First-principles data

Cu4PtAl3 (P2/m) by DFT-PBEsol → DOS near EF (about ±0.2 eV) 0.299 states/eV per atom
Cd6SSeTe4 (P3m1) by DFT-r2SCAN → a-axis length 4.515 angstrom, c lattice constant 22.11 angstrom, mass density 5.515 g cm⁻³, mean NN distance 2.733 angstrom
Be2SSe (I-42d), (100)-plane biaxial strain: -3% by DD-RSH-CAM → theoretical Eg (direct) 3.772 eV
SrO2 (strontium peroxide) (I4/mmm), uniaxial strain ε = -1% along [100] by r²SCANh → theoretical Eg (direct) 4.308 eV
Ni3Fe2Mn2 (R3m), P = 5 GPa by MEAM (force field) → atomic volume 11 Å³/atom
normal spinel magnesium orthostannate (Fd-3m) by PET-OMat-S (machine-learned potential) → atomic volume 12 Å³/atom
NbBiSn2O6 (R3), uniaxially strained by +4.5% along [11-20], zero transverse strain by rev-vdW-DF2 (remark: doubtful) → me* 1.49 m_0
Hf4RuRh (P4/mmm) by PET-OMat-S (machine-learned potential) → atomic volume 19 Å³/atom
Co6RhRu3 (P3m1) by DFT-PBEsol (remark: doubtful) → a-axis length 2.592 angstrom, c lattice constant 20.14 angstrom, mass density 10.76 g cm⁻³, mean NN distance 2.475 angstrom, shortest center-to-vertex distance in the Rh coordination polyhedron 2.568 angstrom, maximum distance from Rh to its first-shell neighbors 2.658 angstrom
RuRh2Al3 (P4/mmm) by PET-OMat-S (machine-learned potential) → heat of formation -1.0 eV per atom
MnIr2Ge (Fm-3m) by DFT-HSE06 → magnetic moment per atom 1.3 Bohr magnetons per atom
Cr2N (P42/mnm) by r²SCAN+rVV10 → heat of formation -0.2 eV per atom; vs measured: Cr2N (P-31m): formation enthalpy -30.5 kcal/mol (298 K)
ψ-In2Au3 by DFT (LDA) → DOS near EF (about ±0.2 eV) 0.264 states/eV per atom
Ga3N2P (Cmc21) by DFT-r2SCAN → atomic volume 14 Å³/atom
Al2Co2Ir2CuHf (P-4m2), (001)-plane biaxial strain: -1.5% by DFT-r2SCAN → εzz (z normal to the (001) plane) 1.899 %
Pd2BaTe4 (P21/m) by DFT-HSE06 → average Te-site bond length (first coordination sphere) 2.645 angstrom
Ca3Al3Ge2NbO14 (P321) by DFT-PBEsol → modulus of rigidity (Hill average) 38.31 GPa, E_VRH 102.7 GPa, elastic tensor component C11 138.9 GPa, elastic tensor component C12 82.41 GPa, elastic tensor component C13 75.99 GPa
CsCl-type plutonium monosulfide by vdW-DF-cx+SOC → magnetic moment per atom 2.7 Bohr magnetons per atom
Ga3InP3Sb (P3m1) by DFT-PBEsol → atomic volume 23 Å³/atom
C15H30InN3O3S3 (P-1) by r²SCAN+D4 (remark: doubtful) → orientationally averaged effective hole mass (harmonic average) 4.619 m_0
AlMg4Se5 (I4/mmm) by DFT-PBEsol → heat of formation -1.1 eV per atom
Y3N2 (R-3m) by vdW-DF3-opt1 → atomic volume 18 Å³/atom
HgCoF2 (R-3m), tetrahedral magnetic structure by AM05 → magnetic moment per atom 0.0 Bohr magnetons per atom
Zn7Hf (Fm-3m) by DFT-r2SCAN → Voigt-Reuss-Hill Poisson ratio ν_VRH 0.358, longitudinal acoustic velocity (polycrystalline average) 3.950 km/s, transverse sound velocity vt of the polycrystalline aggregate 1.856 km/s, Debye temperature from elastic constants 248.5 K